DFT results

We ran ωB97X-D3(BJ) on gaseous NbCl5(C2H4)⁻ (doublet, anion of: pentachloro(ethylene)niobium) and found that its maximum Hirshfeld spin population on a single Cl atom is 0.07 and its ethylene ligand Hirshfeld spin population is 0.04.